Computed values

Task: estimate the GGA-PBEsol result for wurtzite Al0.83Sc0.17N with 16.7% Y on the cation sublattice (stress-free, one quasi-random Al32Sc8Y8N48 cell) (remark: the same calculation in r2SCAN+rVV10 missed its lab check).
Answer: electromechanical coupling coefficient k_t² 18.7 %

Task: estimate the transition-state theory on HSE06-D3(BJ)//r²SCAN+rVV10 result for the reaction Cl* + aniline → NHPh* + HCl on Si(100)-(2×1), with one Cl on each dimer atom (1.18 nm² cell, gas at 10 Pa) (remark: r2SCAN+rVV10 missed its lab check on sticking probabilities; the saddle may be that of another motion).
Answer: log10 of the net turnover frequency in s⁻¹ at 150 °C, neglecting competing reactions -6.2, log10 of the net turnover frequency in s⁻¹ at 250 °C, neglecting competing reactions -5.2, log10 of the net turnover frequency in s⁻¹ at 350 °C, neglecting competing reactions -4.6 and log10 of the net turnover frequency in s⁻¹ at 450 °C, neglecting competing reactions -4.0

Task: estimate the ωB97X-D3(BJ) result for gaseous TeHBr⁻ (doublet, anion of: bromohydridotellurium).
Answer: Hirshfeld atomic charge of Te -0.36 e, Hirshfeld atomic charge of H -0.03 e, Hirshfeld atomic charge of Br -0.61 e, Hirshfeld atomic spin population of tellurium 0.69, Hirshfeld atomic spin population of hydrogen 0.01 and Hirshfeld atomic spin population of bromine 0.30

Q: What does PBE0-D3(BJ)//ωB97X-D3(BJ) give for gaseous CF3COMe (name: 1,1,1-trifluoroacetone)?
A: The first vertical ionization energy is 10.69 eV and the adiabatic ionisation energy is 10.28 eV.

Q: What does r²SCAN give for a melt-quenched Ti3SiN4 interlayer about 10 Å thick between bcc W(110) electrodes (the lowest in energy of 3 small samples, listed from the bottom up, close-packed rows parallel) (remark: a learned potential made the glass)?
A: The net Bader charge of the lower W normalized to interface area is 5.0 e/nm², the Ti3SiN4 net Bader charge per unit interface area is -8.1 e/nm² and the top W net Bader charge per unit interface area is 3.1 e/nm².

Q: What does r²SCAN-D4//ωB97X-D3(BJ) give for the reaction IrBr(CO)3(g) → Ir(CO)3(g) + Br(g) (remark: not checked against measurements)?
A: The bond dissociation energy at 0 K is 3.45 eV.

Task: estimate the r²SCAN ΔSCF on r²SCAN+rVV10 geometries result for an F atom (in F5W; bonded to W, and to Zr of the surface; F-W 2.08 Å, F-surface Zr 2.14 Å) of reacted WF6 (split into F5W (on O and Zr) and F (on Zr)) on bare, unpassivated (-111) surface of the monoclinic polymorph of ZrO2 (coverage 0.75 per nm²) (remark: not checked against measurements; other products may be lower).
Answer: F 1s core-level shift with respect to W-bound F in gaseous WF6 -3.41 eV, F 1s initial-state shift vs. W-bound F in WF6(g) -2.03 eV and screening contribution to the F 1s binding energy shift with respect to F bound to W in gaseous WF6 -1.38 eV

Q: What does r²SCAN give for B_Si–V_O in α-quartz silicon(IV) oxide (net spin 0 μB at charge +1 and 1 μB at charge 0, in a metastable form at charge 0) (remark: one vibration describes it poorly; such values missed their lab check)?
A: The electron–phonon coupling strength (Huang–Rhys factor) in charge state +1, from the geometry of charge state 0 is 82, the energy of the effective phonon mode at charge +1, 1D configuration coordinate for the +1/0 transition is 32 meV, the energy of the effective phonon mode at charge 0, 1D configuration coordinate for the +1/0 transition is 18 meV and the PL band width W(0 K) for hole capture by the 0 state is 0.54 eV.

Task: estimate the ωB97M-V//ωB97X-D3(BJ) result for the gas-phase dissociative ionization e⁻ + InHMe2 → InHMe⁺ + CH3 + 2 e⁻ (remark: not checked against measurements).
Answer: reaction threshold energy from thermochemistry at 0 K 8.96 eV

Q: What does r²SCAN give for LiTaO3 (space group R3c) (LiNbO3-type structure, in compression along [0001], other stresses relaxed)?
A: The ΔV/V0 at a compressive strain of 12% is -4.9 %.

Q: What does HSE06 on r²SCAN geometries give for a Zn atom (bonded to 4 O at 1.90 to 2.17 Å) in amorphous In-Ga-Zn-O (In:Ga:Zn = 1:3:2) (defect-free, quenched sample 7) (remark: such values missed their lab check; a learned potential made the glass)?
A: The QCC C_Q for Zn-67 is -29.5 MHz.

Q: What does transition-state theory on r²SCAN+rVV10 (no better than guessing on published processes) give for the initial uptake of (cyclopentadienyl)tris(dimethylamido)hafnium after the inhibitor trichloro(propyl)silane (100 Pa; a layer with a one-molecule gap in each cell wherever it stays) on bare Cu(111) vs. a-SiO2 (4.1 OH/nm²) (precursor at 10 Pa) (remark: this method missed its lab check on sticking probabilities; first steps on ideal surfaces, not a film's selectivity; one patch of a glass that a learned potential made; the slab has a lower form; this approach missed its lab check on selectivity; uptake on Cu(111) may be too high)?
A: The log10 of the Cu(111)/SiO2 uptake rate ratio at 150 °C is 0.0 and the log10 of the Cu(111)/SiO2 uptake rate ratio at 250 °C is 0.0.

Task: estimate the B3LYP-D4/C-PCM result for NH3-assisted hydrolysis of the Si–O bond in the SiO2 cluster model Si(OH)3-OSiH3 in aqueous solution (3 further explicit waters, etchant at 1 mol/L, associative path) (remark: this method missed its lab check).
Answer: ΔG at 25 °C from the lower to the upper of the two points defining the ωB97M-V barrier 66.6 kJ mol⁻¹

Task: estimate the LAK on r²SCAN geometries result for a Ga atom (bonded to 5 O; to 6 O without the defect; 3.40 Å from the defect) at interstitial H (charge +1; as a hydroxyl; nearest metals Zn at 2.2 Å, Zn at 2.4 Å, Zn at 2.7 Å, In at 2.7 Å and In at 2.9 Å) in amorphous form of InGaZnO4 (remark: such values missed their lab check; a learned potential made the glass; the sign means little, as η is near 1).
Answer: ⁷¹Ga QCC (C_Q) 16.9 MHz

Task: estimate the GGA-PBEsol result for Ba-substituted polar orthorhombic HfO2 with Ba on 3.12% of cation sites and 1.56% of the O sites vacant to compensate it ((001) film at -3% biaxial strain, one quasi-random Hf31BaO63 cell, uniform polarization reversal with oxygen crossing the cation planes, through Pbcm) (remark: not checked against measurements).
Answer: ferroelectric switching energy barrier 117.3 meV per formula unit, energy difference between the reversed and initial states at fixed dopant positions -0.1 meV per formula unit and Ps along c (ΔP/2) 62.8 μC/cm²

Task: estimate the HSE result for an O atom (bonded to 2 Si at 1.62 to 1.64 Å with an angle of 131°; 0.2 Å from the defect's centre; 3.2 Å into the amorphous Si4O5N2 from the interface) at an N vacancy (charge -1; 3.0 Å into the amorphous Si4O5N2 from the interface) in a stack of Si4O5N2 on (001)-oriented Si (remark: one small model of the interface; atoms move off their sites).
Answer: q_IAO(O) in the ground state -0.92 e